Calculated properties

compound, symmetry, case, functional, result
NaHSe, P2_1/m, shear strain of +1.5% between the [001] and [010] directions, HSE06, calculated electronic band gap 3.49 eV
LiFeS2, I-42d, -, HSE06, net magnetic moment μ 0.00 Bohr magnetons per atom